Computed values

formula	space group	case	method	remark	result
Zr₂HfS₄Se₂	P3̄m1	neutral Se_S center (next to 3 Zr), calculated in a cell of 36 atoms	r2SCAN+D3(BJ)	-	average outward displacement of the defect's nearest neighbors 0.033 Å; largest displacement magnitude among host-lattice atoms 0.040 Å
Al₄In₂AsSb₅	P1	neutral V_Al center (site 1 of 4), calculated in a cell of 24 atoms	r2SCAN meta-GGA	-	average outward displacement of the defect's nearest neighbors -0.171 Å; largest displacement magnitude among host-lattice atoms 0.387 Å
Cs₂BaSn₂Te₄ (cesium barium tin telluride)	C2/m	neutral V_Sn center, calculated in a cell of 27 atoms	r2SCAN meta-GGA	-	average outward displacement of the defect's nearest neighbors 0.228 Å; largest displacement magnitude among host-lattice atoms 0.458 Å
Sn₂Eu₂O₇ pyrochlore	-	neutral V_Eu center, calculated in a cell of 44 atoms	DFT (PBEsol)	-	average outward displacement of the defect's nearest neighbors 0.210 Å; largest displacement magnitude among host-lattice atoms 0.262 Å
Ta2MoGe2Si4	C2	neutral Si vacancy (next to 3 Mo, 5 Si and 2 Ta), 27-atom cell	r2SCAN meta-GGA	-	average outward displacement of the defect's nearest neighbors -0.015 Å; largest displacement magnitude among host-lattice atoms 0.165 Å
Ti₃WRu₄ intermetallic	R3̄m	neutral V_Ru center (next to 7 Ti and 1 W), calculated in a cell of 32 atoms	r2SCAN meta-GGA	-	average outward displacement of the defect's nearest neighbors -0.101 Å; largest displacement magnitude among host-lattice atoms 0.144 Å
Mg₂NiAl₃ intermetallic	P6₃/mmc	neutral V_Ni center, calculated in a cell of 36 atoms	r2SCAN meta-GGA	-	average outward displacement of the defect's nearest neighbors 0.026 Å; largest displacement magnitude among host-lattice atoms 0.041 Å
Hf₂BN	Cmcm	neutral V_Hf center (7-fold site), calculated in a cell of 32 atoms	r2SCAN meta-GGA	-	average outward displacement of the defect's nearest neighbors -0.002 Å; largest displacement magnitude among host-lattice atoms 0.111 Å
Y₂Sc₃InN₆ (yttrium scandium indium nitride)	Pm	neutral V_Sc center (site 1 of 3), calculated in a cell of 24 atoms	r2SCAN meta-GGA	-	average outward displacement of the defect's nearest neighbors 0.187 Å; largest displacement magnitude among host-lattice atoms 0.212 Å
HfZr₃NbN₅ (hafnium zirconium niobium nitride)	I4mm	neutral Hf_Zr center (site 3 of 3), calculated in a cell of 50 atoms	r2SCAN meta-GGA	doubtful: the cells may differ in a second way, such as a distortion that only some of them made, so their differences needn't come from the stated change	average outward displacement of the defect's nearest neighbors -0.040 Å; largest displacement magnitude among host-lattice atoms 0.227 Å
Pt₆Ga₈Si (platinum gallium silicide)	R3̄	neutral V_Ga center (6-fold site), calculated in a cell of 30 atoms	r2SCAN meta-GGA	-	average outward displacement of the defect's nearest neighbors 0.027 Å; largest displacement magnitude among host-lattice atoms 0.183 Å
Sr₂Rh₅Ge₄ (strontium rhodium germanide)	Fmmm	neutral V_Ge center, calculated in a cell of 33 atoms	r2SCAN meta-GGA	-	average outward displacement of the defect's nearest neighbors 0.001 Å; largest displacement magnitude among host-lattice atoms 0.142 Å
AgCuSnTe3	P21/m	neutral Cu-on-Te antisite (next to 3 Ag, 2 Sn and 1 Te), 24-atom cell	r2SCAN meta-GGA	-	average outward displacement of the defect's nearest neighbors -0.256 Å
Sr₅InGa₅ intermetallic	P6̄m2	neutral V_Ga center (4-fold site), calculated in a cell of 33 atoms	r2SCAN meta-GGA	-	average outward displacement of the defect's nearest neighbors -0.086 Å; largest displacement magnitude among host-lattice atoms 0.211 Å
TiRuGe (titanium ruthenium germanide)	Pnma	neutral Ru_Ti center, calculated in a cell of 24 atoms	r2SCAN meta-GGA	-	average outward displacement of the defect's nearest neighbors -0.035 Å; largest displacement magnitude among host-lattice atoms 0.336 Å
Ba₂Pt₃AuGa₄ intermetallic	P4̄m2	neutral V_Pt center (4-fold site), calculated in a cell of 30 atoms	r2SCAN meta-GGA	-	average outward displacement of the defect's nearest neighbors 0.124 Å; largest displacement magnitude among host-lattice atoms 0.204 Å
TiCo intermetallic	Pnma	neutral V_Ti center, calculated in a cell of 32 atoms	r2SCAN meta-GGA	-	average outward displacement of the defect's nearest neighbors -0.225 Å; largest displacement magnitude among host-lattice atoms 0.890 Å
wurtzite BP	P63mc	neutral P-on-B antisite, 36-atom cell	r2SCAN meta-GGA	-	average outward displacement of the defect's nearest neighbors 0.200 Å; largest displacement magnitude among host-lattice atoms 0.220 Å
Pb₄Mg₂S₅Se	Pmm2	neutral V_S center (site 2 of 5), calculated in a cell of 24 atoms	HSE06 hybrid DFT	-	average outward displacement of the defect's nearest neighbors -0.023 Å; largest displacement magnitude among host-lattice atoms 0.485 Å
PdCuZn2	Fm-3m	neutral Pd-on-Zn antisite, 32-atom cell	r2SCAN meta-GGA	-	average outward displacement of the defect's nearest neighbors 0.075 Å; largest displacement magnitude among host-lattice atoms 0.111 Å
Fr₂KRuF₆ (francium potassium ruthenium fluoride)	Fm3̄m	neutral V_Fr center, calculated in a cell of 30 atoms	DFT (PBEsol)	-	average outward displacement of the defect's nearest neighbors 0.077 Å; largest displacement magnitude among host-lattice atoms 0.163 Å
Cd₃Zn₅Se₈ (cadmium zinc selenide)	Pmm2	neutral V_Zn center (site 5 of 5), calculated in a cell of 32 atoms	r2SCAN meta-GGA	-	average outward displacement of the defect's nearest neighbors -0.051 Å; largest displacement magnitude among host-lattice atoms 0.126 Å
TiV₇ intermetallic	R3̄m	neutral Va_V center (next to 1 Ti and 13 V), calculated in a cell of 32 atoms	r2SCAN meta-GGA	-	average outward displacement of the defect's nearest neighbors -0.053 Å; largest displacement magnitude among host-lattice atoms 0.457 Å
Ga₃In₃P₂As₄	P3m1	neutral V_In center (next to 1 As and 3 P), calculated in a cell of 48 atoms	r2SCAN meta-GGA	-	average outward displacement of the defect's nearest neighbors -0.145 Å; largest displacement magnitude among host-lattice atoms 0.204 Å
Hf₄SeS	P6̄m2	neutral Se_S center, calculated in a cell of 24 atoms	r2SCAN meta-GGA	-	average outward displacement of the defect's nearest neighbors 0.050 Å; largest displacement magnitude among host-lattice atoms 0.050 Å
HfZrO4	I41md	neutral O vacancy (site 2 of 5), 48-atom cell	r2SCAN meta-GGA	doubtful: the result may have an error that comes from the set-up or the analysis	average outward displacement of the defect's nearest neighbors -0.056 Å
Nb2WMoSi8	Cmm2	neutral Si vacancy (next to 1 Mo, 1 Nb, 5 Si and 3 W), 36-atom cell	r2SCAN meta-GGA	-	average outward displacement of the defect's nearest neighbors -0.001 Å; largest displacement magnitude among host-lattice atoms 0.153 Å
Mg2HfTiN4	P2/m	neutral Hf-on-Ti antisite, 32-atom cell	r2SCAN meta-GGA	-	average outward displacement of the defect's nearest neighbors 0.053 Å; largest displacement magnitude among host-lattice atoms 0.063 Å
Sn₃Sb₂As	I4/mmm	neutral Sn_As center, calculated in a cell of 30 atoms	r2SCAN meta-GGA	-	average outward displacement of the defect's nearest neighbors 0.118 Å; largest displacement magnitude among host-lattice atoms 0.170 Å
Mg₂MnPd₃ intermetallic	P3̄m1	neutral Pd_Mn center, calculated in a cell of 36 atoms	DFT (PBEsol)	not the ground state	average outward displacement of the defect's nearest neighbors 0.082 Å; largest displacement magnitude among host-lattice atoms 0.086 Å
MgPd₂Zn intermetallic	I4/mmm	neutral Pd_Zn center, calculated in a cell of 32 atoms	r2SCAN meta-GGA	-	average outward displacement of the defect's nearest neighbors 0.015 Å; largest displacement magnitude among host-lattice atoms 0.115 Å
MgLaPd2Zn	I-4m2	neutral Zn-on-Pd antisite, 25-atom cell	r2SCAN meta-GGA	-	average outward displacement of the defect's nearest neighbors -0.027 Å; largest displacement magnitude among host-lattice atoms 0.086 Å